Computed values

substrate-free HfO2 film 5 cation layers thick, cut parallel to the (101) plane of the non-polar Pbcn crystal, hkl relative to a 4.9 Å × 5.7 Å × 5.2 Å cell, unpassivated by r²SCAN+rVV10 (remark: not checked against measurements) → specific surface energy (mean of both faces) 2.00 J/m², E_rel (reference: bulk monoclinic P21/c) 1140.9 meV per cation, bulk energy of the parent phase with respect to monoclinic P21/c bulk 120.4 meV per cation, absolute electrostatic potential energy difference between the vacuum regions on either side of the slab 0.00 eV
unsupported 6-cation-layer Hf0.5Zr0.5O2 (100) slab cleaved from the monoclinic P21/c phase, Hf and Zr ordered in alternating planes, 1 × (O → 2 Cl) per face per 27 Å² surface cell by HSE06 on r²SCAN+rVV10 geometries (remark: not checked against measurements) → specific surface energy (mean of both faces, relative to the crystal and free HCl and H2O at 0 K) 0.99 J/m², energy with respect to the bulk monoclinic (P21/c) phase and isolated HCl and H2O molecules at 0 K 282.8 meV per cation, E(products) − E(reactants) per O replaced by 2 Cl when the clean slab reacts with HCl and liberates H2O -1.240 eV, absolute electrostatic potential energy difference between the vacuum regions on either side of the slab 0.00 eV, ionisation potential shift relative to the clean slab (measured from the bulk valence band maximum, averaged over the two faces) 1.21 eV
freestanding ZrO2 membrane with (001) faces and 6 cation layers, derived from the tetragonal P42/nmc polymorph, Miller indices referred to a 3.6 × 3.6 × 5.2 Å cell, under -1.5% biaxial strain, clean surfaces by one-shot HSE06 on r²SCAN+rVV10 orbitals and geometries (remark: not checked against measurements) → specific surface energy (mean of both faces, relative to the equally strained crystal) 1.25 J/m², energy with respect to strain-free monoclinic bulk (P21/c) 442.2 meV per cation, parent-crystal energy at the film's strain, referenced to the bulk monoclinic P21/c phase at zero strain 117.3 meV per cation